{"compound": "Ni₃PdCu", "space_group": "Cmcm, #63", "method": "MACE-MPA-0 (machine-learned potential)", "G_VRH [GPa]": 75.14, "modulus of elasticity (Hill average) [GPa]": 196.8, "highest phonon frequency at q = 0 for the cell used in the calculation [cm^-1]": 240.9, "Pd₄Cu–Ni₄Cu mixing energy (I4/mmm endmembers as reference) [meV per atom]": 39.75, "Poisson's ratio (Voigt–Reuss–Hill average)": 0.310, "longitudinal sound velocity vl (polycrystalline) [km/s]": 5.358}
{"compound": "In₂MnZr₂S₆", "space_group": "C2/m, #12", "system": "Pb_In, 1 out of 6", "method": "MACE-MPA-0 (machine-learned potential)", "remark": "not the ground state", "substitution energy [eV]": 0.27}
{"compound": "Nb4Ru5Ir", "space_group": "P-1", "method": "hybrid DFT (HSE06)", "DOS near EF (about ±0.4 eV) [states/eV per atom]": 0.461}
{"compound": "Cd₄SnSe₅(001) surface", "space_group": "I4/mmm, #139", "system": "t_film = 14.2 Å", "method": "DFT (r2SCAN)", "remark": "doubtful", "E_vac − EF [eV]": 4.35}
{"compound": "MgCd₅Se₄Te₂", "space_group": "P3m1, #156", "system": "Bi_Se (site 3 of 4), 1 out of 12", "method": "BLYP", "remark": "doubtful: it includes the strain energy of another functional's geometry", "substitution energy [eV]": 2.26}
{"compound": "La₂ZnCrO₆", "space_group": "R-3, #148", "method": "DFT (r2SCAN)", "a [angstrom]": 5.568, "unit-cell edge length c [angstrom]": 13.28, "ρ_calc [g/cm3]": 6.860, "average nearest-neighbour interatomic distance [angstrom]": 2.026, "shortest nearest-neighbor distance [angstrom]": 1.912}
{"compound": "Ga₃AlP₂Sb₂", "space_group": "Amm2, #38", "system": "neutral V_Al, 32-atom supercell, referenced to the pure elements", "method": "r2SCAN+SOC", "E_f [eV]": 2.81}
{"compound": "Pd₅Ag₃", "space_group": "Fmmm, #69", "method": "r2SCAN+SOC", "DOS near EF (about ±0.2 eV) [states/eV per atom]": 0.674}
{"compound": "HfIrCoIn", "space_group": "F-43m, #216", "method": "hybrid DFT (HSE06)", "remark": "doubtful: it includes the strain energy of another functional's geometry", "enthalpy of formation [eV per atom]": -0.70}
{"compound": "IrAgCu₂Al₄", "space_group": "P3m1, #156", "system": "neutral Oᵢ, supercell size: 32 atoms", "method": "hybrid DFT (HSE06)", "DOS near EF (about ±0.4 eV) [states/eV per atom]": 0.217}
{"compound": "Ta₃WRu₂(101) surface", "space_group": "P4/mmm, #123", "system": "t_film = 6.0 Å", "method": "HISS", "DOS near EF (about ±0.2 eV) [states/eV per atom]": 0.871}
{"compound": "InSiO₃(11-20) surface", "space_group": "P-31m, #162", "system": "t_film = 9.5 Å", "method": "DFT (PBEsol)", "computed minimum direct band gap [eV]": 2.399}
{"compound": "In4Al3As4Sb3", "space_group": "Imm2", "system": "neutral As vacancy (site 3 of 4), 28-atom cell, from the pure elements", "method": "hybrid DFT (HSE06)", "remark": "doubtful: it includes the strain energy of another functional's geometry", "E_f [eV]": 2.65}
{"compound": "Zr₂Ni₄ZnAl(11-20) surface", "space_group": "P-3m1, #164", "system": "t_film = 10.1 Å", "method": "hybrid DFT (HSE06)", "computed band gap Eg [eV]": 0.00}
{"compound": "Hf₃Zr₅N₈", "space_group": "P-1, #2", "system": "O_N (site 2 of 4), 1 out of 16", "method": "N12", "DOS near EF (about ±0.4 eV) [states/eV per atom]": 0.320}
{"compound": "Ta₇NbC₄", "space_group": "P3m1, #156", "method": "DFT (PBEsol)", "G_VRH [GPa]": 143.8, "modulus of elasticity (Hill average) [GPa]": 365.6, "c11 [GPa]": 485.4, "c12 [GPa]": 166.4, "c13 [GPa]": 147.5}
{"compound": "CoNi₂AuN", "space_group": "P4/mmm, #123", "method": "PBEsol+DMFT", "maximum long-time d-shell magnetic moment in the paramagnetic phase [μB]": 1.219, "highest instantaneous on-site magnetic moment of the d electrons [μB]": 1.699}
{"compound": "Ti₄SnC₂P(11-20) surface", "space_group": "P-6m2, #187", "system": "t_film = 7.9 Å", "method": "DFT (r2SCAN)", "average nearest-neighbour interatomic distance [angstrom]": 2.210, "slab thickness between the outermost nuclei [angstrom]": 7.038, "shortest nearest-neighbor distance [angstrom]": 1.998}
{"compound": "Ga₄Al₂AsSb₅", "space_group": "P1, #1", "system": "B_Ga (site 2 of 4), 1 out of 12", "method": "hybrid DFT (HSE06)", "computed maximum gap around the Fermi energy [eV]": 0.443, "computed HOMO-LUMO gap [eV]": 0.443}
{"compound": "Sc₆SbSe₅(010) surface", "space_group": "C2/m, #12", "system": "t_film = 17.4 Å", "method": "hybrid DFT (HSE06)", "E_vac − EF [eV]": 3.01}
{"compound": "Ti₂GeN", "space_group": "R-3m, #166", "method": "hybrid DFT (HSE06)", "DOS near EF (about ±0.4 eV) [states/eV per atom]": 0.487}
{"compound": "Zn₂GeO₄", "space_group": "I-42d, #122", "method": "hybrid DFT (HSE06)", "ρ_calc [g/cm3]": 5.181, "average nearest-neighbour interatomic distance [angstrom]": 1.818, "a [angstrom]": 7.155, "unit-cell edge length c [angstrom]": 6.695, "mean bond length at the Ge site for 4-fold coordination [angstrom]": 1.756, "experimental value": "Zn2GeO4 (R-3): density 4.823 g/cm³"}
{"compound": "Ag2TcI6", "space_group": "R-3", "system": "Re substituting for Tc, 1 in 4", "method": "DFT (r2SCAN)", "remark": "doubtful: the cells may be in different spin or electronic states, so their differences needn't come from the stated change", "net μ_spin per cell [μB]": 6}
{"compound": "Pt₄Ni₅(110) surface", "space_group": "C2/m, #12", "system": "t_film = 10.0 Å", "method": "hybrid DFT (HSE06)", "magnetic moment per atom [μ_B/atom]": 0.79}